With PET-MAD-S 1.6 (machine-learned potential), we obtain for WZr3SeTe7 (Pm) (remark: doubtful: it includes the strain energy of another functional's geometry) an enthalpy of formation of -0.79 eV atom⁻¹.
With WC, we obtain for Ga2SbBi (R3m) a Fermi-level density of states of 0.033 states/eV per atom.
With SevenNet-0 (machine-learned potential), we obtain for Pb3CdS4 (Pmmm) a lowest ω_opt(Γ) (< 0 if imaginary) of -57.24 cm-1.
Calculations on alpha-PbO (P4/nmm) with PBE+D3(BJ) yield a lowest ω_opt(Γ) (< 0 if imaginary) of 81.20 cm-1.